- diffusion of La through the fcc Rh lattice: DFT-r2SCAN (remark: this method missed its lab check) Em of the substitutional La–Rh vacancy pair 2.06 eV